Simulation summary

DFT (r2SCAN) predicts that rhombohedral BaO$_8$Se$_2$Zn (space group R$\bar{3}$, rhombohedral) has a rms displacement along one axis at 0 K (Ba) of 0.041 Å, a rms displacement along one axis at 0 K (Zn) of 0.044 Å, a rms displacement along one axis at 0 K (Se) of 0.037 Å and a rms displacement along one axis at 0 K (O) of 0.063 Å. DFT (r2SCAN) predicts that HgCdO2 (space group C2/m) (at 600 K) has a median free path (heat carriers) of 25 nm, a median speed (heat carriers) of 2.2 km/s and a median lifetime (heat carriers) of 12 ps.